Calculated properties

the surface reaction MoO(acac)(ads) → Mo(acac)(ads) + O(ads) on Mo(321) (acac: acetylacetonate) was studied in rev-vdW-DF2 (remark: the barrier may be far too high, as the path may not begin at the reactant's lowest pose), where its r(Mo···O) of the scissile bond in the transition structure equals 2.63 angstrom, its modulus of the imaginary harmonic frequency of the transition structure on a rigid slab equals 145 cm-1, its net Bader charge on the adsorbate in the activated complex equals -2.07 e and its zero-point energy correction to the forward activation energy equals -0.06 eV.